| Formula | Case | Functional | Remark | Segregation energy from the tenth atomic layer to the second atomic layer (negative if favourable) [eV] | Segregation energy from the tenth atomic layer to the fourth atomic layer (negative if favourable) [eV] | Segregation energy from the tenth atomic layer to the sixth atomic layer (negative if favourable) [eV] | Segregation energy from the tenth atomic layer to the eighth atomic layer (negative if favourable) [eV] |
|---|---|---|---|---|---|---|---|
| H:GaP(001)-2×2 | neutral Zn atom on Ga's site, 1.18 nm² periodic cell with one H atom on every dimer | r2SCAN+rVV10 | this method missed its lab check | -0.16 | -0.16 | 0.03 | -0.01 |